ordered Cd0.5Mg0.5S0.5Se0.5 (11-20) surface in P3m1, #156, 8.3 Å film by PBEsol → average nearest-neighbor distance 2.458 Å, separation of the film's two opposite outermost atomic planes 6.729 Å, minimum nearest-neighbour distance 2.372 Å
Be3Cu in C2/m, (001) surface, 19.3 Å film by LDA → average nearest-neighbor distance 2.177 Å, separation of the film's two opposite outermost atomic planes 18.13 Å, minimum nearest-neighbour distance 2.107 Å
MnP-type ZrTe (0 1 0) surface, 3.7 Å film by PBEsol → average nearest-neighbor distance 2.879 Å, separation of the film's two opposite outermost atomic planes 2.767 Å, minimum nearest-neighbour distance 2.879 Å
vanadium tin selenide VSnSe4 in P2/m, #10, 2D sheet, 2 layers by PBE+D3(BJ) → average nearest-neighbor distance 2.531 Å, vertical distance between the top and bottom atoms 8.980 Å, mean interlayer d-spacing 5.827 Å